DFT results

- K3RbAg2Bi2 in Pm, no. 6: r2SCAN (remark: without LO-TO splitting) highest zone-center phonon 166 cm-1
- Ca2AuAg in P4/mmm, no. 123: LDA (remark: without LO-TO splitting) highest zone-center phonon 209 cm-1
- Bi3ScSe3Te3 in R3m, no. 160: optB86b-vdW calculated band gap 0.80 eV
- Y4C2SbAs in P-6m2, no. 187: MS-PBEl formation energy -0.78 eV/atom